Simulation summary

[DFT (r2SCAN)] La2MgNi2Al3 (space group Cm): interband ε2 (0.5 eV) = 62, interband ε2 (0.75 eV) = 37, interband ε2 (1 eV) = 36, interband ε2 (1.25 eV) = 27, interband ε2 (1.5 eV) = 25, interband ε2 (2 eV) = 20
[DFT (r2SCAN)] Zr4InC2Te (space group P-6m2): interband ε2 (3 eV) = 11, interband ε2 (5 eV) = 10
[r2SCAN+rVV10] Zr3Te2S4 (space group P3m1): interband ε2 (3 eV) = 8.6, interband ε2 (5 eV) = 7.9
[DFT (r2SCAN)] Y2CoPdGe4 (space group Amm2): interband ε2 (0.5 eV) = 35, interband ε2 (0.75 eV) = 36, interband ε2 (1 eV) = 29, interband ε2 (1.25 eV) = 23, interband ε2 (1.5 eV) = 16, interband ε2 (2 eV) = 13